First-principles data

Q: What does TASK give for an In vacancy with added H near the interface of amorphous HfO2 on amorphous In2O3 (3.0 Å into the amorphous In2O3 from interface 1) (remark: one site in one model; the glass itself may hold the carrier; includes a wider rearrangement of the stack; the same calculation in HSE06 missed its lab check)?
A: The (+4/-1) charge transition level above the VBM of amorphous In2O3 is 0.10 eV and the (-1/-2) charge transition level above the VBM of amorphous In2O3 is 0.62 eV.